DFT results

We ran HISS on interstitial H in amorphous In-Ga-Sn-Zn oxide (In:Ga:Sn:Zn = 2:1:1:2) (145-atom cell, configuration 2, Fermi energy at the conduction band edge, ½H<sub>2</sub> reference) (remark: a learned potential made the glass; not checked against measurements) and found that its formation energy of the most favorable site in the +1 charge state is -0.71 eV, its lowest formation energy over sites at charge -1, considering only hydride configurations at -1 is 1.01 eV and its formation energy of the charge -1 defect at its most stable site as an OH group with two electrons trapped alongside is 0.10 eV.
When hydrogen interstitial (H_i) in amorphous SnO<sub>2</sub> (156-atom cell, configuration 2, Fermi energy at the conduction band edge, ½H<sub>2</sub> reference) is calculated with DD-PBE0 (remark: a learned potential made the glass; not checked against measurements), the formation energy of the most favorable site in the +1 charge state is -1.64 eV and the lowest formation energy over sites at charge -1, considering only hydride configurations at -1 is 0.31 eV.
When amorphous indium germanium oxide (In:Ge = 5:1 in atomic ratio) with interstitial hydrogen (155-atom cell, configuration 6, Fermi energy at the conduction band edge, ½H<sub>2</sub> reference) is calculated with r2SCAN (remark: a learned potential made the glass; not checked against measurements; includes a lasting rearrangement of the glass), the formation energy of the charge -1 defect at its most stable site as an OH group with two electrons trapped alongside is 0.82 eV.
We ran DD-PBE0 on interstitial H in amorphous In-Ga-Sn-O with an In:Ga:Sn atomic ratio of 4:1:1 (155-atom cell, configuration 2, Fermi energy at the conduction band edge, ½H<sub>2</sub> reference) (remark: a learned potential made the glass; not checked against measurements; includes a lasting rearrangement of the glass) and found that its formation energy of the charge -1 defect at its most stable site as an OH group with two electrons trapped alongside is -0.75 eV.
We ran r2SCAN on amorphous indium tungsten oxide (In:W = 14:1 in atomic ratio) with interstitial hydrogen (156-atom cell, configuration 5, Fermi energy at the conduction band edge, ½H<sub>2</sub> reference) (remark: a learned potential made the glass; not checked against measurements) and found that its formation energy of the most favorable site in the +1 charge state is -1.65 eV, its lowest formation energy over sites at charge -1, considering only hydride configurations at -1 is 1.19 eV and its formation energy of the charge -1 defect at its most stable site as an OH group with two electrons trapped alongside is 0.40 eV.
We ran DD-PBE0 on interstitial H in amorphous In-Ga-Mg oxide (In:Ga:Mg = 1:1:1) (mean over samples, Fermi level at the conduction band minimum, against ½H2) (remark: a learned potential made the glass; not checked against measurements) and found that its formation energy of the most favorable site in the +1 charge state is -0.31 eV and its lowest formation energy over sites at charge -1, considering only hydride configurations at -1 is -0.08 eV.